Calculated properties

Within r2SCAN+rVV10, a free-standing (011) slab of monoclinic (P21/c) HfO2 with 8 cation layers (p(2×1) cell, clean slab) (remark: not checked against measurements; the k-mesh can miss a band edge) is found to have an electron affinity measured from the bulk E_C to the mean of the two surface vacuum levels of 1.81 eV. Within HSE06 on r2SCAN+rVV10 geometries, a Pca2_1 ZrO2 (001) slab in vacuum (4 cation layers) (polar axis [001], adsorbed species: OH⁻ (positive face) and H⁺ (negative face), 1 each per 27 Å²) (remark: not checked against measurements; sensitive to the arrangement of H; the k-mesh can miss a band edge) is found to have an electron affinity E_vac − E_C (bulk E_C, surface with positive bound polarization charge) of 2.10 eV and a depth of the bulk conduction band minimum below the vacuum level of the negative polar face of 2.16 eV. Within r2SCAN+rVV10, a vacuum-separated Hf0.5Zr0.5O2 (100) slab containing 2 cation planes and constructed from the antipolar orthorhombic structure (space group Pbca) (orientation given in the axes of a 10.0 × 5.2 × 5.1 Å cell, Hf planes alternating with Zr planes, both faces clean) (remark: not checked against measurements; the k-mesh can miss a band edge) is found to have an electron affinity measured from the bulk E_C to the mean of the two surface vacuum levels of 2.91 eV.